## reaction RhCl(PF3)2* + B* → Rh(PF3)2* + BCl* on Rh(211) precovered with 11.2 B per nm², periodic surface cell of 1.78 square nanometres
harmonic transition-state theory on optB88-vdW//rev-vdW-DF2 results
remark: the same calculation in rev-vdW-DF2 missed its lab check on clean surfaces' barriers; the surface itself rearranges; a bond is so stretched that an adsorbate may be little more than its pieces; it may split as it lands; may be too fast, as any rise to the separated fragments isn't counted
log10 of the forward rate constant in s⁻¹ (200 °C, per site at unit coverages): 6.3
log10 of the forward rate constant in s⁻¹ (300 °C, per site at unit coverages): 7.5
log10 of the forward rate constant in s⁻¹ (400 °C, per site at unit coverages): 8.3

## reaction Ir(C2H4)2(acac)* → Ir(C2H4)(acac)* + C2H4* on Ir(111) precovered with 7.4 Si per nm², 1.61 nm² cell, acac: acetylacetonate
harmonic transition-state theory on RPBE//rev-vdW-DF2 results
remark: the surface itself rearranges; may be too fast, as any rise to the separated fragments isn't counted
log10 of the forward rate constant in s⁻¹ (200 °C): 3.7
log10 of the forward rate constant in s⁻¹ (300 °C): 5.4
log10 of the forward rate constant in s⁻¹ (400 °C): 6.6
log10 of the reaction probability per collision from the gas (300 °C): -4.3